First-principles data

crystal & symmetry & functional & theoretical density [g/cc] \\
\hline
MnSnO$_{3}$(OH) & No. 9 & r2SCAN+rVV10 & 5.78 \\